Calculated properties

ZrHf3O8 in Cm; GGA-PBEsol (remark: doubtful); hole effective mass (harmonic mean over directions): 1.093 m_e
Ge2ZrTiO6 in R3m; GGA-PBE; hole effective mass (harmonic mean over directions): 1.418 m_e
Cs3 O8 Ta1 in I-42m, +3% (110) biaxial strain; r²SCAN (remark: doubtful); hole effective mass (harmonic mean over directions): 4.333 m_e
3C-silicon carbide in F-43m, [001]–[110] shear strain: +1.2%; GGA-PBE; hole effective mass (harmonic mean over directions): 0.487 m_e; strain energy: 1.180 meV per atom; shear stress τ: 2.852 GPa; vs experiment: unstrained SiC (3C, F-43m): hole mass 0.45 m_e
yttrium oxide in P2_1/m; r²SCAN; hole effective mass (harmonic mean over directions): 1.243 m_e
Bi1 Ca1 Mg2 P1 in P3m1; GGA-PBE; hole effective mass (harmonic mean over directions): 0.218 m_e
Br6 Cs1 Rb1 Sn1 in F-43m; GGA-PBE (remark: doubtful); hole effective mass (harmonic mean over directions): 1.404 m_e
Al6SbAs5 in P3m1; DFT-LDA; hole effective mass (harmonic mean over directions): 0.278 m_e; Voigt–Reuss–Hill shear modulus: 38.36 GPa; Young's modulus (Voigt–Reuss–Hill average): 97.51 GPa; stiffness matrix element C11: 129.2 GPa; stiffness matrix element C12: 45.03 GPa
S6 Sn1 Zn5 in P3m1; PBE+D3; hole effective mass (harmonic mean over directions): 0.569 m_e
Ga4AsP3 in P-43m, -2.4% uniaxial strain along [110]; GGA-PBE; hole effective mass (harmonic mean over directions): 0.170 m_e; strain energy: 5.212 meV per atom; uniaxial normal stress (compression negative): -3.159 GPa
Bi1 S1 Sb1 Te2 in R3m; r²SCAN; hole effective mass (harmonic mean over directions): 0.326 m_e
Ga1 O6 Sc3 in R3; GGA-PBEsol (remark: doubtful); hole effective mass (harmonic mean over directions): 1.255 m_e